Ta2HfN (P4/nmm), isolated As solute atom
functional: r²SCAN
enthalpy of solution of As substituting for Ta: -0.33 eV
heat of solution of arsenic on the tantalum sublattice at the solubility limit: 1.39 eV
ΔV per As-for-Ta substitution: -4.3 Å³